DFT results

Within rev-vdW-DF2, NiClBr in R3m, #160 is found to have a lattice parameter along the a axis of 3.553 angstrom, a unit-cell parameter c of 17.57 angstrom, a calculated density of 4.514 g cm⁻³ and an average nearest-neighbor distance of 2.446 angstrom.